Simulation summary

Compound; Symmetry; Theory; Calculated electronic band gap [eV]
cubic OsAmBa2O6; Fm-3m, cubic; HSE06; 1.06
rhombohedral RhAcH6; R-3m, rhombohedral; HSE06; 3.19
monoclinic Ga2TlCl8; C2/m, monoclinic; HSE06; 0.91
monoclinic ZrHg3Se2Cl6; P21/c, monoclinic; r2SCAN+rVV10; 3.07
Sr2Au2Bi3; C2/m; r2SCAN+rVV10; 0.00
triclinic Ru3(CO)6Cl6·8H2O; P-1, triclinic; HSE06; 2.41
monoclinic NiTa2Te6; C2/m, monoclinic; HSE06; 0.00
C4H7BF2N2O2; P21/c; r2SCAN+rVV10; 3.20